{"formula": "CsAgBr2", "case": "(100) film, about 10 Å thick, with Au for the outermost Ag", "xc": "LDA", "valence band maximum below the vacuum level [eV]": 5.79}
{"formula": "La3Cu2Sn2", "sg": "Immm, #71", "case": "(100) surface, 6.6 Å thick film", "xc": "LDA", "remark": "doubtful: it includes the strain energy of another functional's geometry", "surface energy γ [J/m²]": 1.22}
{"formula": "BaNiSi", "sg": "P4/nmm, #129", "xc": "MACE-MPA-0 (machine-learned potential)", "incompressibility [GPa]": 29}
{"formula": "Sc4C2F3", "case": "atomically thin sheet", "xc": "PBEsol", "work function Φ [eV]": 3.91}
{"formula": "Y5Ir4Pd", "sg": "P4/mmm", "case": "neutral Ir-on-Pd antisite, 40-atom cell, from the pure elements", "xc": "PET-MAD-S 1.6 (machine-learned potential)", "energy of formation [eV]": 0.23}
{"formula": "TiAg4", "sg": "I4/m", "case": "(100) surface, 12.8 Å film", "xc": "HSE06", "remark": "doubtful: it includes the strain energy of another functional's geometry", "surface energy γ [J/m²]": 1.54}
{"formula": "Pt2PdAu9", "sg": "P4/mmm", "case": "Zn substituting for Au (site 2 of 4), 1 in 18", "xc": "r2SCAN+D3(BJ)+SOC", "electronic DOS in a window of about ±0.4 eV centered on the Fermi energy [states/eV per atom]": 0.357}
{"formula": "Rh4Ni5", "sg": "I4/mmm, #139", "xc": "r2SCAN+rVV10", "remark": "doubtful: it includes the strain energy of another functional's geometry", "E_f [eV per atom]": 0.03}
{"formula": "LaTa2Ir2", "sg": "I4/mmm", "case": "neutral La vacancy, 25-atom cell, from the pure elements", "xc": "r2SCAN+SOC", "remark": "doubtful: it includes the strain energy of another functional's geometry", "energy of formation [eV]": 4.26}
{"formula": "Co11Pb3Si2", "sg": "P4/mmm, #123", "xc": "LDA", "E_f [eV per atom]": 0.14}
{"formula": "Ru4NiSi5", "sg": "C2/m", "xc": "LDA", "remark": "doubtful: it includes the strain energy of another functional's geometry", "E_f [eV per atom]": -0.57}
{"formula": "Cd3Se2Te", "sg": "Fdd2, #43", "case": "neutral Cd vacancy defect (Vac(Cd)) (site 3 of 3), 24-atom simulation cell", "xc": "r2SCAN+rVV10", "calculated maximum gap around the Fermi energy [eV]": 0.965, "calculated energy gap between occupied and unoccupied states [eV]": 0.000}
{"formula": "Zr4Se7S", "sg": "R3m, #160", "xc": "r²SCAN", "Debye temperature from elastic constants [K]": 252.6}
{"formula": "K2TeSe3", "sg": "P2_1/c, #14", "case": "Se-site Sb (Sb(Se)) (site 3 of 3), 1-in-12 replacement", "xc": "DD-r2SCANH", "calculated maximum gap around the Fermi energy [eV]": 1.546, "net spin magnetization integrated over the cell [μ_B]": 1, "maximum atom-resolved spin moment [μ_B]": 0.213}
{"formula": "Y3AlO6", "sg": "R-3, #148", "case": "neutral Li at an interstitial site (Li(i)), 40-atom simulation cell", "xc": "r²SCAN", "remark": "doubtful", "net spin magnetization integrated over the cell [μ_B]": 0.407, "maximum atom-resolved spin moment [μ_B]": 0.014}
{"formula": "ScFeC2", "sg": "P4/nmm", "xc": "PBEsol", "cell volume per atom [Å^3/atom]": 9.9}